Calculated properties

HSE06 predicts that the monoclinic Ga2FeY8 (110) surface in C2/m, No. 12 (film 9.5 angstroms in thickness) (remark: doubtful: it includes the strain energy of another functional's geometry) has a surface formation energy of 1.0 J/m^2.

PBEsol gives the B_N defect in hexagonal WN in P-6m2, No. 187 (12.5% B doping) a D(E) averaged from about 0.4 eV below to about 0.4 eV above E_F of 0.435 states/eV per atom.